DFT results

rhombohedral Pb$_3$BeSTe$_3$ in R3m was studied in DFT-PBEsol, where its calculated bandgap energy equals 0.45 eV.
tetragonal ZnAu$_2$Pd in P4mm was studied in DFT-HSE06, where its calculated bandgap energy equals 0.00 eV.
orthorhombic ordered Hf$_{0.5}$Zr$_{0.5}$Ni in Amm2 was studied in HSEsol+SOC, where its calculated bandgap energy equals 0.00 eV.
rhombohedral lithium azide in R$\bar{3}$m was studied in mBEEF, where its calculated bandgap energy equals 4.22 eV.
orthorhombic AgPtSr$_6$ in Amm2 was studied in DFT (LDA), where its calculated bandgap energy equals 0.00 eV.
monoclinic AlAuCs$_2$H$_6$ in Cm was studied in DD-RSH-CAM, where its calculated bandgap energy equals 5.96 eV.
Within DFT-HSE06, InAl4As4Sb in I-4m2 (on the lattice of GaAl4As4Sb) is found to have a calculated bandgap energy of 1.73 eV.
Within DFT (LDA), tetragonal ordered ScTe$_{0.5}$Se$_{1.5}$ in P$\bar{4}$m2 is found to have a calculated bandgap energy of 0.00 eV.